Within PBEsol on r2SCAN geometries, a Ni_Al center in NbAl3 (niobium trialuminide) (No. 139) (lowest of the nonequivalent sites, elemental-reference or zero-vacancy-energy bounds for the rich limits, equilibrium with other compounds disregarded) (remark: not checked against measurements) is found to have a defect formation energy of dissolved Ni, Nb-rich chemical potentials, bulk Ni reference of -0.19 eV and a defect formation energy of dissolved Ni, Al-rich chemical potentials, bulk Ni reference of 0.37 eV.
Within PBEsol on r2SCAN geometries, an extra W atom in amorphous W64B20N16 (relaxed from the largest voids, mean over sites) (remark: not checked against measurements; a learned potential made the glass) is found to have a dissolution energy relative to bulk W of 0.47 eV.
A Be_i center in V2AlC (vanadium aluminium carbide) (No. 194) was studied in optB86b-vdW on r2SCAN geometries (remark: not checked against measurements), where its dissolution energy of Be, referenced to bulk Be equals 1.81 eV.
Within PBEsol on r2SCAN geometries, a Cr_i center in Ti2AlN (No. 194) (remark: not checked against measurements) is found to have a dissolution energy of Cr, referenced to bulk Cr of 3.37 eV.
Within r2SCAN+rVV10, one N2 molecule in a-Na2Si2O5 (at the minimum-energy site of one simulation cell, centre 2.44 Å from the closest atom of the guest-free glass, closest contact N···Na = 2.48 Å) (remark: not checked against measurements; a learned potential made the glass) is found to have a dissolution energy (referenced to the free gas, negative if favorable) of -0.10 eV and a zero-point energy correction to the solution energy of 0.05 eV.
Within r2SCAN+rVV10 on rescaled r2SCAN geometries, B at a vacancy trap on the Mo sublattice of Mo3Al (No. 223) (B–vacancy complex with 11 Mo and 1 Al neighbours plus one Al-on-Mo antisite, vacancy formation included, μ_B = α-rhombohedral B, μ_Mo = pure Mo) (remark: not checked against measurements) is found to have a dissolution energy neglecting zero-point vibrations of 2.59 eV.
Within r2SCAN, Br at a vacancy trap on the Al sublattice of IrAl (No. 221) (Br neighbouring 8 Ir and 6 Al, vacancy creation included, Br from HBr precursor giving off H2, Al removed to its elemental phase) (remark: not checked against measurements; the real crystal is probably full of vacancies, unlike this ideal one) is found to have a dissolution energy neglecting zero-point vibrations of 7.67 eV and an E_sol (with ZPE) of 7.67 eV.
An Os_i center in Mo2N (dimolybdenum nitride) (No. 141) was studied in PBEsol on r2SCAN geometries (remark: not checked against measurements; the host's order may not be its lowest; the perfect host can distort, which makes this less sure; a lower, disordered structure isn't counted), where its dissolution energy of Os, referenced to bulk Os equals 6.50 eV.
Within RPBE on r2SCAN geometries, a Rh_Si center in RuSi (ruthenium monosilicide) (No. 221) (remark: not checked against measurements) is found to have a solution energy of Rh relative to bulk Rh and bulk Si of 1.96 eV.
One HF molecule in normal-density SiO2 continuous random network generated by bond switching (at the minimum-energy site of one simulation cell, centre 2.7 Å from the closest atom of the guest-free glass, closest contact H···O = 1.76 Å) was studied in r2SCAN+rVV10 (remark: not checked against measurements; the glass is a bond-switching model), where its dissolution energy (referenced to the free gas, negative if favorable) equals -0.55 eV and its zero-point energy correction to the solution energy equals 0.07 eV.
A Cu_Ta center in TaN (tantalum(III) nitride) (No. 189) (lowest of the nonequivalent sites, elemental-reference or zero-vacancy-energy bounds for the rich limits, equilibrium with other compounds disregarded) was studied in RPBE on r2SCAN geometries (remark: not checked against measurements; may not be converged with the cell's size), where its defect formation energy of dissolved Cu, Ta-rich chemical potentials, bulk Cu reference equals 3.20 eV and its defect formation energy of dissolved Cu, N-rich chemical potentials, bulk Cu reference equals 1.23 eV.
Within r2SCAN, O trapped at a vacancy of Mo in MoSi2 (I4/mmm) (O next to 3 Si, including the vacancy's formation, O taken from H2O with release of H2, removed Mo referred to the pure element) (remark: not checked against measurements; vacancy energies converge slowly with the cell's size in this crystal) is found to have a dissolution energy neglecting zero-point vibrations of 4.25 eV and an E_sol (with ZPE) of 4.03 eV.
Within PBEsol on r2SCAN geometries, a Mn_Si center in Pd2Si (dipalladium silicide) (No. 189) (lowest of the nonequivalent sites, elemental-reference or zero-vacancy-energy bounds for the rich limits, equilibrium with other compounds disregarded) (remark: not checked against measurements) is found to have a defect formation energy of dissolved Mn, Pd-rich chemical potentials, bulk Mn reference of -0.21 eV and a defect formation energy of dissolved Mn, Si-rich chemical potentials, bulk Mn reference of 2.09 eV.
interstitial Ni in a-C:H (36 at.% H) (q = +2, E_F = E_g/2 above the VBM, average of the lowest-energy sites of all cells) was studied in r2SCAN+rVV10 on r2SCAN geometries (remark: not checked against measurements; the glass is a bond-switching model; charge or spin leaves the guest in some cells; an electronic state is unsure), where its dissolution energy relative to bulk Ni equals 4.69 eV and its solution energy referenced to the isolated Ni atom equals -0.16 eV.
Within HSE06 on r2SCAN geometries, an additional titanium atom in the amorphous HfAl2O5 matrix (q = +2, E_F = E_g/2 above the VBM, average of the lowest-energy sites of all cells) (remark: not checked against measurements; a learned potential made the glass; the glass settled further in some cells) is found to have a solution energy referenced to the isolated Ti atom of -6.19 eV.
Within PBEsol on r2SCAN geometries, a Rh_Au center in AuAl2 (gold dialuminide) (No. 225) (rich limits from the elemental reference phases or the onset of spontaneous vacancy formation, neglecting secondary compound phases) (remark: not checked against measurements) is found to have a defect formation energy of dissolved Rh, Au-rich chemical potentials, bulk Rh reference of -0.79 eV and a defect formation energy of dissolved Rh, Al-rich chemical potentials, bulk Rh reference of -2.14 eV.